Task: estimate the CHGNet 0.3.0 (machine-learned potential) result for La2TiRuO6 (P4/mmm).
Answer: volume 12.6 Å³/atom

Q: What does MACE-MPA-0 (machine-learned potential) give for Al8P3NAs4 (R3m)?
A: The lowest optical phonon at the zone centre (negative if imaginary) is 71.59 cm⁻¹.

Q: What does PBEsol give for Pb2ZrSnO6 (Pmm2) (under biaxial strain of +2.4% in the (010) plane) (remark: doubtful)?
A: The energy relative to the unstrained cell is 11.56 meV/atom.

Q: What does vdW-DF give for MnAuNiIn (F-43m)?
A: The density of states within about 0.2 eV of the Fermi level is 0.570 states/eV per atom, the mean Fermi velocity is 5.751 10⁵ m/s, the spin polarisation near the Fermi level is -31.26 % and the largest spin moment on one atom is 3.695 μB.

Task: estimate the PBE+D3(BJ) result for In2TeSe (Cm).
Answer: lattice constant a 21.68 Å, lattice constant b 4.185 Å, lattice constant c 8.871 Å, density 5.593 g/cm³, mean distance to the nearest neighbour 2.729 Å and β of the conventional cell 105.1 °

Q: What does PET-OMAD-S (machine-learned potential) give for WMoRu6 (P-6m2)?
A: The volume is 13.8 Å³/atom.

Q: What does PBEsol give for AgZn2GaO4 (P2/m)?
A: The hole mass (harmonic mean over directions) is 0.595 m_e.

Task: estimate the PBEsol result for Sc6BN7 (C2/m).
Answer: formation energy -1.49 eV/atom

Q: What does PBE+D3 give for GeSiO4 (Pmn21) (+3% shear strain between [001] and [100])?
A: The hole mass (harmonic mean over directions) is 1.332 m_e.

Q: What does MACE-MPA-0+D3(BJ) (machine-learned potential) give for Zn2SnGeO6 (R3)?
A: The elastic constant C44 is 81.29 GPa, the Poisson's ratio (Hill average) is 0.305, the longitudinal speed of sound in a polycrystal is 6.858 km/s, the transverse speed of sound in a polycrystal is 3.629 km/s and the elastic Debye temperature is 549.5 K.

Task: estimate the HSE06@PBE result for a sheet of In2SeS.
Answer: calculated band gap 2.72 eV

Q: What does PET-OMAD-S (machine-learned potential) give for W3NbO8 (P2/m)?
A: The bulk modulus is 274 GPa.

Q: What does PET-OMat-S (machine-learned potential) give for TaRhCo2 (P4/mmm) (under biaxial strain of +1.5% in the (100) plane)?
A: The volume is 13.2 Å³/atom.

Task: estimate the r2SCAN result for Bi2O2Te (I4/mmm).
Answer: volume 20.4 Å³/atom

Task: estimate the r2SCAN result for In2O3 (R-3) (shear strain of +3.6% between the [0001] and [11-20] directions) (remark: doubtful).
Answer: hole mass (harmonic mean over directions) 1.960 m_e

Q: What does SevenNet-0+D3(BJ) (machine-learned potential) give for PbAl2TiO6 (P4/mmm) (remark: without LO-TO splitting)?
A: The highest zone-center phonon is 927 cm-1.